First-principles data

- the reaction Pt(CH3)2(cod)* → Pt(CH2)(CH3)(cod)* + H* on Pt(111), cod: 1,5-cyclooctadiene: rev-vdW-DF2 (remark: it probably has a faster way to split) C-H bond length in the transition state (breaking bond) 1.42 Å, magnitude of the imaginary frequency at the transition state in the rigid-slab approximation 591 1/cm, transition-state net Bader charge of the adsorbate 0.43 e, zero-point energy correction to the forward activation energy -0.12 eV
- the reaction Ru(PhEt)(chd)* → Ru(cyclo[CH2CHCHCHCHCH])(PhEt)* + H* on Ru(10-15) precovered with 1.2 PhEt per nm², 1.69 nm² cell, PhEt: ethylbenzene, chd: 1,3-cyclohexadiene: rev-vdW-DF2 C-H bond length in the transition state (breaking bond) 1.56 Å, magnitude of the imaginary frequency at the transition state in the rigid-slab approximation 908 1/cm, transition-state net Bader charge of the adsorbate -0.91 e, zero-point energy correction to the forward activation energy -0.16 eV